trigonal In₃Al₃Sb₂PAs₃ (P31m, no. 157)
functional: SevenNet-0 (machine-learned potential)
ΔHf: -0.3 eV/atom

ZrSnS₄, two-dimensional crystal
functional: hybrid DFT (HSE06)
valence band maximum below the vacuum level: 7.2 eV

W2SSe3 (P3m1), neutral W vacancy (next to 6 Se), 24-atom cell
functional: DFT (LDA)
theoretical HOMO-LUMO gap: 0.000 eV

rhombohedral tungsten disulfide, two-dimensional crystal, 3-layer-thick film
functional: DFT (LDA)
orientationally averaged effective hole mass (harmonic average): 0.782 m₀